Computed values

[PET-MAD-S 1.6 (machine-learned potential)] orthorhombic Be2Cd2SeTe3 (space group Amm2): formation energy from the elements = -0.5 eV per atom
[DFT-LDA] cubic TiHfCr4 (space group F-43m): formation energy from the elements = -0.1 eV per atom
[DFT (PBEsol)] trigonal Cu2ZrBi2 (space group P-3m1): formation energy from the elements = -0.1 eV per atom
[MACE-MPA-0 (machine-learned potential)] rhombohedral KTlGe2Br6 (space group R3): formation energy from the elements = -1.0 eV per atom
[r2SCAN meta-GGA] tetragonal RuNiRh (space group I4mm): formation energy from the elements = 0.1 eV per atom
[vdW-DF2] monoclinic MgV2Te4 (space group C2/m): formation energy from the elements = -0.4 eV per atom
[SevenNet-0 (machine-learned potential)] tetragonal Ba2HgTe2F2 (space group P-4m2): formation energy from the elements = -2.2 eV per atom
[r2SCAN meta-GGA] InHf4N4 (space group I4/m): formation energy from the elements = -1.4 eV per atom
[DFT (PBEsol)] BaMgBiH (space group P3m1): formation energy from the elements = -0.7 eV per atom
[HSE06 hybrid DFT] rhombohedral Sr2SeTe (space group R3m) (remark: doubtful: it includes the strain energy of another functional's geometry): formation energy from the elements = -2.0 eV per atom
[RPA@r²SCAN] half-Heusler TiCoAs (space group F-43m): formation energy from the elements = -0.8 eV per atom
[MACE-MPA-0 (machine-learned potential)] Sr2GaBiO6 (space group C2/m): formation energy from the elements = -2.1 eV per atom
[PET-OMat-S (machine-learned potential)] tetragonal Tl2TeCl2Br4 (space group I4/m): formation energy from the elements = -0.9 eV per atom
[DFT-LDA] rhombohedral Cd3Zn2S3Se2 (space group R3m): formation energy from the elements = -0.7 eV per atom
[rVV10] PbGe12Si3 (space group P3m1) (remark: doubtful: it includes the strain energy of another functional's geometry): formation energy from the elements = 0.1 eV per atom
[DFT (PBEsol)] orthorhombic In2GaAsP2 (space group Imm2): formation energy from the elements = -0.3 eV per atom
[r2SCAN meta-GGA] monoclinic Li2SiS3 (space group Cc): formation energy from the elements = -1.2 eV per atom
[DFT-LDA] tetragonal dipotassium selenate (space group I4/mmm) (remark: doubtful: it includes the strain energy of another functional's geometry): formation energy from the elements = -1.3 eV per atom [measured: K2SeO4 (Pnma): formation enthalpy -1110 kJ/mol (298 K)]
[r²SCAN+SOC] tetragonal MgHfAu4Zn2 (space group P4/mmm): formation energy from the elements = -0.4 eV per atom
[PET-MAD-S 1.6 (machine-learned potential)] AlInSbBi (space group Pmm2): formation energy from the elements = -0.1 eV per atom
[r2SCAN meta-GGA] tetragonal LiAgCl2 (space group I-42d): formation energy from the elements = -1.3 eV per atom
[DFT (PBEsol)] SrIn2H2 (space group P-3m1): formation energy from the elements = -0.3 eV per atom
[r2SCAN meta-GGA] Fr2YInI6 (space group Fm-3m): formation energy from the elements = -1.6 eV per atom
[PET-OMAD-S (machine-learned potential)] monoclinic Nb4Ge3Sn (space group Pm): formation energy from the elements = 0.0 eV per atom
[MACE-MPA-0+D3(BJ) (machine-learned potential)] monoclinic Hf2ZrS4Se2 (space group Cm): formation energy from the elements = -1.6 eV per atom
[r²SCAN+rVV10] ZrPtGe2 (space group P4/nmm): formation energy from the elements = -0.7 eV per atom
[r²SCAN+D3(BJ)] rhombohedral MgAcSiBr (space group R-3m): formation energy from the elements = -1.2 eV per atom
[PET-OMat-S (machine-learned potential)] tetragonal LuAu2GaS4 (space group I-4): formation energy from the elements = -0.7 eV per atom
[OFR2] tetragonal LaMo2Si2C (space group P4/mmm): formation energy from the elements = -0.5 eV per atom
[SCAN] NaIn2GaCl4 (space group P2/m) (remark: doubtful: it includes the strain energy of another functional's geometry): formation energy from the elements = -1.1 eV per atom
[r2SCAN meta-GGA] orthorhombic ScIn3O6 (space group Pmn21): formation energy from the elements = -2.1 eV per atom
[r²SCAN+SOC] orthorhombic La2Ga3Ge (space group Pmm2): formation energy from the elements = -0.9 eV per atom